Simulation summary

With r2SCAN, we obtain for monoclinic intermetallic AgAuZn$_4$ (space group C2/m) a V/N of 15.0 Å^3/atom.
With r²SCAN+U, we obtain for Sr2CoWO6 (space group C2/m) a conduction-band effective mass of 1.90 m_0.
With r2SCAN, we obtain for La2CoSn4 (space group Amm2) an E$_{form}$ of -0.62 eV/atom.
Calculations on monoclinic SrRhF$_5$ (strontium rhodium fluoride) (space group C2/c) with r2SCAN yield a conduction-band effective mass of 1.70 m_0.
Calculations on cubic Pd$_2$Pt$_6$B (palladium platinum boride) (space group Fm$\bar{3}$m) with r2SCAN (remark: metallic, and in good metals electrons carry most of the heat) yield a B/G of 7.52, a speed of sound (longitudinal) of 3.96 km/s, a speed of sound (transverse waves) of 1.33 km/s, a mean acoustic wave velocity of 1.51 km/s, a T$_D$ of 185 K and a κ$_L$,min of 0.62 W m-1 K-1.
With r2SCAN, we obtain for half-Heusler TiPtGe (space group F$\bar{4}$3m) an occupation n_3d per Ti atom of 2.8, an occupied Ti 3d band centre relative to the VBM of -1.91 eV, an occupation n_5d per Pt atom of 8.8, an occupied Pt 5d band centre relative to the VBM of -4.22 eV, an occupation n_4s per Ge atom of 1.5 and an occupied Ge 4s band centre relative to the VBM of -8.77 eV.
With r2SCAN, we obtain for cubic Rb$_2$AgPBr$_6$ (space group Fm$\bar{3}$m) an electronic band gap at the r2SCAN level without SOC of 0.53 eV.
With r2SCAN, we obtain for half-Heusler LuNiBi (space group F-43m) a density of states effective mass for electrons of 2.7 m_0, an effective density of states for electrons at T = 300 K of 1.1e+20 cm^-3, a spacing of the two lowest CBs of 1.30 eV, a m$_h$* of 0.24 m_0, an effective hole mass for density of states calculations of 0.75 m_0 and a VB effective density of states at 300 K of 1.6e+19 cm^-3.
Calculations on hexagonal Nb$_4$SnB$_3$ (niobium tin boride) (space group P6$_3$/mmc) with r2SCAN yield a d$_{NN}$(Nb–B) of 2.24 Å and a d$_{NN}$(Nb–Sn) of 2.96 Å.
With r²SCAN+U, we obtain for CuMn2O5 (space group Cc) an elastic stiffness constant C$_{44}$ of 96.1 GPa, an elastic stiffness constant C$_{55}$ of 89.6 GPa, an elastic stiffness constant C$_{66}$ of 95.5 GPa, an elastic stiffness constant C$_{15}$ of 25.9 GPa, an elastic stiffness constant C$_{25}$ of 12.9 GPa and an elastic stiffness constant C$_{35}$ of -5.9 GPa.
Calculations on triclinic C$_6$H$_{12}$N$_6$O$_{10}$Zn (space group P$\bar{1}$) with r²SCAN+rVV10 yield a theoretical smallest direct gap of 2.75 eV.
With r2SCAN, we obtain for La2Rh4Ga3Al (space group P-4m2) a d$_{NN}$(Rh–Ga) of 2.48 Å, a d$_{NN}$(Rh–Al) of 2.51 Å and a d$_{NN}$(La–Rh) of 3.24 Å.